First-principles data

Crystal & Space group & Theory & Result \\
\hline
Cu2SiS2Te & Imm2 & HSE06 & calculated minimum direct band gap 1.915 eV \\
NiCuDyGe2 & I-4m2 & LDA & calculated E_gap 0.0 eV \\